DFT results

Crystal, System, Theory, Remark, Result
the gas-phase reaction [Ga(SiH3)3]2 → 2 Ga(SiH3)3, -, ωB97M-V//PBE0-D3(BJ), not checked against measurements, dissociation enthalpy at 298 K 89.6 kJ/mol; Gibbs energy of reaction at 298 K and 1 bar 20 kJ/mol; Gibbs energy of reaction at 500 K and 1 bar -27 kJ/mol; Gibbs energy of reaction at 700 K and 1 bar -73 kJ/mol
gas-phase reaction [Zn(iBu)2]2 → 2 Zn(iBu)2, -, ωB97M-V//PBE0-D3(BJ), not checked against measurements; the dimer is a loose pair, dissociation enthalpy at 298 K 21.2 kJ/mol; Gibbs energy of reaction at 298 K and 1 bar -31 kJ/mol; Gibbs energy of reaction at 500 K and 1 bar -70 kJ/mol; Gibbs energy of reaction at 700 K and 1 bar -109 kJ/mol
gas-phase reaction [Zr(OMe)4]2 → 2 Zr(OMe)4, -, PBE0-D3(BJ), not checked against measurements, dissociation enthalpy at 298 K 124.6 kJ/mol; reaction entropy at 298 K and 1 bar 167 J/(mol K)
gas-phase reaction [Mg(NEt2)2]2 → 2 Mg(NEt2)2, -, PBE0-D3(BJ), not checked against measurements, dissociation enthalpy at 298 K 232.0 kJ/mol; reaction entropy at 298 K and 1 bar 234 J/(mol K)
the gas-phase reaction [Mg(NiPr2)2]2 → 2 Mg(NiPr2)2, -, ωB97M-V//PBE0-D3(BJ), not checked against measurements, dissociation enthalpy at 298 K 187.3 kJ/mol; Gibbs energy of reaction at 298 K and 1 bar 111 kJ/mol; Gibbs energy of reaction at 500 K and 1 bar 61 kJ/mol; Gibbs energy of reaction at 700 K and 1 bar 14 kJ/mol
the gas-phase reaction [ZnH(NEt2)]2 → 2 ZnH(NEt2), -, PBE0-D3(BJ), not checked against measurements, dissociation enthalpy at 298 K 124.0 kJ/mol; reaction entropy at 298 K and 1 bar 184 J/(mol K)
gas-phase reaction [GaMe2Cl]2 → 2 GaMe2Cl, -, r2SCAN-D4//PBE0-D3(BJ), -, dissociation enthalpy at 298 K 110.8 kJ/mol
gas-phase reaction [Sr(acac)2]2 → 2 Sr(acac)2, acac: acetylacetonato, ωB97M-V//PBE0-D3(BJ), not checked against measurements, dissociation enthalpy at 298 K 176.0 kJ/mol; Gibbs energy of reaction at 298 K and 1 bar 122 kJ/mol; Gibbs energy of reaction at 500 K and 1 bar 82 kJ/mol; Gibbs energy of reaction at 700 K and 1 bar 43 kJ/mol
the gas-phase reaction [NbF5]2 → 2 NbF5, -, PBE0-D3(BJ), not checked against measurements, dissociation enthalpy at 298 K 72.0 kJ/mol; reaction entropy at 298 K and 1 bar 173 J/(mol K)
the gas-phase reaction [Sn(OEt)4]2 → 2 Sn(OEt)4, -, ωB97M-V//PBE0-D3(BJ), not checked against measurements, dissociation enthalpy at 298 K 155.1 kJ/mol; Gibbs energy of reaction at 298 K and 1 bar 85 kJ/mol; Gibbs energy of reaction at 500 K and 1 bar 39 kJ/mol; Gibbs energy of reaction at 700 K and 1 bar -5 kJ/mol
gas-phase reaction [Cu(OAc)]2 → 2 Cu(OAc), -, ωB97M-V//PBE0-D3(BJ), "not checked against measurements; unsure, as CCSD(T) disagrees", dissociation enthalpy at 298 K 351.7 kJ/mol; Gibbs energy of reaction at 298 K and 1 bar 290 kJ/mol; Gibbs energy of reaction at 500 K and 1 bar 248 kJ/mol; Gibbs energy of reaction at 700 K and 1 bar 206 kJ/mol
gas-phase reaction Al2H2(CH3)4 → 2 AlH(CH3)2, -, CCSD(T)//PBE0-D3(BJ), not checked against measurements, dissociation enthalpy at 298 K 144.8 kJ/mol
gas-phase reaction Al2Me6 → 2 AlMe3, -, PBE0-D3(BJ), -, dissociation enthalpy at 298 K 97.3 kJ/mol; reaction entropy at 298 K and 1 bar 202 J/(mol K)
gas-phase reaction [AlF3]2 → 2 AlF3, -, ωB97M-V//PBE0-D3(BJ), -, dissociation enthalpy at 298 K 202.2 kJ/mol; Gibbs energy of reaction at 298 K and 1 bar 153 kJ/mol; Gibbs energy of reaction at 500 K and 1 bar 118 kJ/mol; Gibbs energy of reaction at 700 K and 1 bar 84 kJ/mol
gas-phase reaction [Al(nPr)3]2 → 2 Al(nPr)3, -, PBE0-D3(BJ), -, dissociation enthalpy at 298 K 90.7 kJ/mol; reaction entropy at 298 K and 1 bar 191 J/(mol K)
the gas-phase reaction [AlBr3]2 → 2 AlBr3, -, PBE0-D3(BJ), -, dissociation enthalpy at 298 K 123.9 kJ/mol; reaction entropy at 298 K and 1 bar 175 J/(mol K)
the gas-phase reaction [TaF5]2 → 2 TaF5, -, CCSD(T)//PBE0-D3(BJ), not checked against measurements, dissociation enthalpy at 298 K 117.0 kJ/mol
gas-phase reaction [ZnHCl]2 → 2 ZnHCl, -, ωB97M-V//PBE0-D3(BJ), not checked against measurements, dissociation enthalpy at 298 K 74.4 kJ/mol; Gibbs energy of reaction at 298 K and 1 bar 35 kJ/mol; Gibbs energy of reaction at 500 K and 1 bar 8 kJ/mol; Gibbs energy of reaction at 700 K and 1 bar -19 kJ/mol
gas-phase reaction [Ca(OiPr)2]2 → 2 Ca(OiPr)2, -, ωB97M(2)//PBE0-D3(BJ), not checked against measurements, dissociation enthalpy at 298 K 251.0 kJ/mol
the gas-phase reaction [GeEt2]2 → 2 GeEt2, -, PBE0-D3(BJ), not checked against measurements, dissociation enthalpy at 298 K 174.7 kJ/mol; reaction entropy at 298 K and 1 bar 195 J/(mol K)
gas-phase reaction [Be(OMe)2]2 → 2 Be(OMe)2, -, r2SCAN-D4//PBE0-D3(BJ), not checked against measurements, dissociation enthalpy at 298 K 238.5 kJ/mol
the gas-phase reaction [Zr(SMe)4]2 → 2 Zr(SMe)4, -, ωB97M-V//PBE0-D3(BJ), not checked against measurements, dissociation enthalpy at 298 K 197.1 kJ/mol; Gibbs energy of reaction at 298 K and 1 bar 115 kJ/mol; Gibbs energy of reaction at 500 K and 1 bar 66 kJ/mol; Gibbs energy of reaction at 700 K and 1 bar 20 kJ/mol
gas-phase reaction [AlH2(NMe2)]2 → 2 AlH2(NMe2), -, ωB97M(2)//PBE0-D3(BJ), not checked against measurements, dissociation enthalpy at 298 K 227.3 kJ/mol
gas-phase reaction [B(OMe)3]2 → 2 B(OMe)3, -, ωB97M(2)//PBE0-D3(BJ), not checked against measurements; the dimer is a loose pair, dissociation enthalpy at 298 K 22.6 kJ/mol